Calculated properties

Na$_2$Ta$_2$O$_5$F$_2$ [I4$_1$md] | G0W0 from r2SCAN, before the exciton | computed band gap by G0W0, before the exciton: 6.00 eV
Na$_2$SrSnSe$_4$ (sodium strontium tin selenide) [Fmm2] | G0W0 from r2SCAN, before the exciton | computed band gap by G0W0, before the exciton: 3.01 eV
SrPbAlNbO$_6$ [F$\bar{4}$3m] | G0W0 from r2SCAN, before the exciton | computed band gap by G0W0, before the exciton: 4.73 eV
Hg2BOF3 [Cm] | G0W0 from r2SCAN, before the exciton | computed band gap by G0W0, before the exciton: 4.23 eV
Na$_6$HSe$_2$F [Fm$\bar{3}$m] | G0W0 from r2SCAN, before the exciton | computed band gap by G0W0, before the exciton: 5.48 eV
CaMg$_2$P$_2$ (calcium magnesium phosphide) [P$\bar{3}$m1] | G0W0 from r2SCAN, before the exciton | computed band gap by G0W0, before the exciton: 2.64 eV
Sc$_3$Ga$_5$O$_{12}$ (scandium gallium oxide) [P2$_1$] | G0W0 from r2SCAN, before the exciton | computed band gap by G0W0, before the exciton: 5.83 eV
Sr$_2$LuIn$_3$O$_8$ (strontium lutetium indium oxide) [Pmn2$_1$] | G0W0 from r2SCAN, before the exciton | computed band gap by G0W0, before the exciton: 4.38 eV
Na$_2$MgSiS$_4$ [Pc] | G0W0 from r2SCAN, before the exciton | computed band gap by G0W0, before the exciton: 5.49 eV
Sc$_2$MoO$_6$ (scandium molybdenum oxide) [P$\bar{3}$1m] | G0W0 from r2SCAN, before the exciton | computed band gap by G0W0, before the exciton: 3.01 eV
Ba$_2$AgF$_7$ (barium silver fluoride) [P$\bar{1}$] | G0W0 from r2SCAN, before the exciton | computed band gap by G0W0, before the exciton: 3.79 eV
Ba$_2$AgO$_2$Cl [R$\bar{3}$m] | G0W0 from r2SCAN, before the exciton | computed band gap by G0W0, before the exciton: 4.43 eV
TlPb2Nb3O10 [Pmc21] | G0W0 from r2SCAN, before the exciton | computed band gap by G0W0, before the exciton: 3.19 eV
rhombohedral cesium germanium chloride | G0W0 from r2SCAN, before the exciton | computed band gap by G0W0, before the exciton: 3.37 eV
KAlMo2O8 [R-3] | G0W0 from r2SCAN, before the exciton | computed band gap by G0W0, before the exciton: 6.78 eV
MoO$_3$ (molybdenum trioxide) [P6$_3$/m] | G0W0 from r2SCAN, before the exciton | computed band gap by G0W0, before the exciton: 4.95 eV
RbSeO$_2$F [P2$_1$/m] | G0W0 from r2SCAN, before the exciton | computed band gap by G0W0, before the exciton: 7.01 eV
Cs$_2$WO$_4$ (cesium tungstate) [Pnma] | G0W0 from r2SCAN, before the exciton | computed band gap by G0W0, before the exciton: 7.60 eV
Na$_4$ZnPCl$_3$ [P6$_3$/mmc] | G0W0 from r2SCAN, before the exciton | computed band gap by G0W0, before the exciton: 3.27 eV
LaOF (lanthanum oxyfluoride) [F$\bar{4}$3m] | G0W0 from r2SCAN, before the exciton | computed band gap by G0W0, before the exciton: 7.58 eV
KBa$_2$AgO$_4$ (potassium barium silver oxide) [P4/mmm] | G0W0 from r2SCAN, before the exciton | computed band gap by G0W0, before the exciton: 3.55 eV
Cd$_2$ZnTeO$_6$ [P2$_1$/c] | G0W0 from r2SCAN, before the exciton | computed band gap by G0W0, before the exciton: 3.19 eV